Computed values

crystal & space group & case & functional & remark & result \\
\hline
Ru3Ta2La(110) surface & P4/mmm, No. 123 & 8.9 Å thick layer & DFT-HSE06 & doubtful: it includes the strain energy of another functional's geometry & surface energy 2.14 J/m² \\
AlAu2La2 & P4/mbm, No. 127 & - & vdW-DF3-opt2 & - & density of states within about 0.4 eV of the Fermi level 0.726 states/eV per atom \\
MoFeO4 & F-43m, No. 216 & neutral Fe vacancy, 24-atom cell, chemical potentials of the pure elements & DFT-PBEsol & - & formation energy 1.15 eV \\
ordered Hf0.5Zr0.5S0.5Se1.5 & P2/m, No. 10 & neutral native Hf interstitial, 24-atom cell, chemical potentials of the pure elements & rVV10 & doubtful & formation energy -1.25 eV \\
Ge9Si5 & Cm, No. 8 & neutral Ge vacancy (site 1 of 9), Si-rich environment, 42 atoms per supercell & PET-OMat-S (machine-learned potential) & - & formation energy 2.51 eV \\
Sn2YMg & I-42m, No. 121 & neutral native Mg interstitial, 32 atoms/cell & TM & - & density of states within about 0.4 eV of the Fermi level 0.310 states/eV per atom \\
PtSbSe(001) surface & P2_13, No. 198 & 9.5 Å thick layer & DFT-r2SCAN & doubtful: it includes the strain energy of another functional's geometry & surface energy 0.41 J/m² \\
LaRbSiC4N8 & I-4, No. 82 & neutral C vacancy, 30 atoms/cell & DD-r²SCANH & - & computed widest gap near the Fermi level 4.420 eV; computed gap between filled and empty levels 4.420 eV; net spin moment of the cell 2 μB; largest spin moment on one atom 0.725 μB \\
Sr2ZrSnO6 & P21/c & - & DFT-PBEsol & - & computed widest gap near the Fermi level 4.147 eV; computed gap between filled and empty levels 4.147 eV \\
Ni6Cu3Sn2Sb & P-3m1 & Au substituting for Ni (next to 4 Cu, 1 Sb and 3 Sn), 1 in 24 & HSE12s & - & density of states within about 0.4 eV of the Fermi level 0.335 states/eV per atom \\
HfBaAs2 & P6_3/mmc, No. 194 & neutral native Hf interstitial, 32 atoms/cell & WC & - & density of states within about 0.4 eV of the Fermi level 0.302 states/eV per atom \\
BeHg4Te5 & - & (010) film, about 9 Å thick (on the ordered crystal's own axes), with Se for the outermost Te & HSE12 & - & computed smallest direct gap 1.619 eV \\
SnAuBa & - & (100)-oriented slab, thickness: approx. 10 Å, indexing: ordered cell & MS-PBEl & - & work function 2.92 eV \\
Ru7Mo3Ti3 & R3m, No. 160 & W replacing Mo (next to 4 Mo and 12 Ru), 1/12 substitution & DFT-HSE06 & - & density of states within about 0.4 eV of the Fermi level 0.721 states/eV per atom \\
AlCo2Fe2 & R-3m, No. 166 & - & TM & - & density of states within about 0.2 eV of the Fermi level 0.528 states/eV per atom; spin polarisation near the Fermi level -23.67 %; largest spin moment on one atom 2.556 μB \\
ZnNa2GeO4 & Pc, No. 7 & neutral Na vacancy (site 2 of 2), 32 atoms/cell & DFT-r2SCAN & - & mean outward shift of the defect site's first shell of neighbours 0.130 Å; largest shift of a host atom 0.201 Å \\
AlScYMg & F-43m, No. 216 & - & DFT-PBEsol & - & bulk modulus 62 GPa \\
ordered AlAs0.4Sb0.6 & Cm, No. 8 & - & DFT-HSE06 & - & volume 26.6 Å³ per atom \\
PdIr2Fe(11-20) surface & R-3m, No. 166 & 6.7 Å thick layer & DFT-r2SCAN & doubtful: it includes the strain energy of another functional's geometry & surface energy 2.45 J/m² \\
AgAuHf & - & (110)-oriented slab, around 8 angstroms thick, outermost silver swapped out for mercury & DFT (LDA) & - & density of states within about 0.2 eV of the Fermi level 0.681 states/eV per atom \\
PbAgCe & P6_3mc, No. 186 & - & PET-OMat-S (machine-learned potential) & - & volume 27.2 Å³ per atom \\
CsBr & - & (10-10) film, about 13 Å thick, with Tl for the outermost Cs & GW (G₀W₀@r²SCAN) & - & computed smallest direct gap 6.356 eV \\
Zr12AlGaO2 & R-3 & - & DFT-r2SCAN & - & formation energy -0.85 eV per atom \\
NiPt2Ti3Si3 & Imm2, No. 44 & - & SevenNet-l3i5+D3(BJ) (machine-learned potential) & without LO-TO splitting & highest zone-center phonon frequency 361 cm⁻¹ \\